Calculations on the gas-phase ion-pair formation e⁻ + RuCp(CO) → Ru(CO)⁺ + Cp⁻ + e⁻ with B2GP-PLYP-D3(BJ)//ωB97X-D3(BJ) (remark: not checked against measurements) yield a 0 K thermochemical threshold energy of 9.59 eV.
With ωB97M-V//ωB97X-D3(BJ), we obtain for the gas-phase dissociative ionization e⁻ + SiF3(SMe) → SiF2(SMe) + F⁺ + 2 e⁻ (remark: not checked against measurements) a 0 K thermochemical threshold energy of 24.31 eV.